Computed values

hybrid DFT (HSE06) gives N at an interstitial site (N_i) in hafnon (HfO4Si) (remark: the guest may have taken a host atom's site; this charge state isn't settled) a N–O nearest-neighbour bond length for charge +5 of 1.22 Å.